Formula	Symmetry	Theory	Lowest optical phonon frequency at Γ (imaginary shown as negative) [cm^-1]
Ga3PAs2	Imm2	DFT-PBEsol	77.15